r2SCAN+U predicts that MnTi3O8 (P63mc) has an electron density of states mass of 8.8 m_e, an effective density of conduction states at 300 K of 6.5e+20 per cm³, a distance to the next conduction band of its spin of 0.00 eV, a distance to the conduction bottom of the other spin of 0.41 eV, a hole mass of 5.1 m_e and a hole density of states mass of 5.8 m_e.